Simulation summary

r²SCAN gives cubic perovskite HgRbF3 a bulk modulus of 60 GPa. r²SCAN predicts that CoNa2O3 [No. 12] has a net magnetic moment of 0.00 μB per atom.